DFT results

Calculations on pyrite-type RuS2 (Pa-3) with r2SCAN meta-GGA yield a bulk modulus K of 183 GPa. With r2SCAN meta-GGA, we obtain for AlBeAsTe (Pmn21) a bulk modulus K of 66 GPa. With r2SCAN meta-GGA, we obtain for RuV2Si (Ama2) a bulk modulus K of 246 GPa. Calculations on SnNbSc (I4/mmm) with r2SCAN meta-GGA yield a bulk modulus K of 100 GPa.